{"compound": "bare Cu(111)", "system": "reaction BuCHCH2 → C6H11* + H* (by C-H scission; BuCHCH2 = 1-hexene), 0.88 nm² cell", "method": "r2SCAN+rVV10", "Bader charge on the reacting Cu atom in the transition state [e]": 0.15, "Bader charge on the reacting C atom in the transition state [e]": -0.09, "Bader charge on the reacting H atom in the transition state [e]": -0.14}